{"formula": "In5AlP4As2", "sg": "Cm", "case": "N substituting for P (site 2 of 3), 1 in 12", "xc": "PBE", "calculated largest energy gap near the Fermi level [eV]": 0.266, "calculated energy of the lowest unoccupied state relative to the highest occupied state [eV]": 0.266}
{"formula": "ThRhAl", "sg": "P31m", "case": "point defect B_i[0], 27-site supercell, all Δμ = 0 relative to the elemental phases", "xc": "r2SCAN", "ΔEf [eV]": 1.30}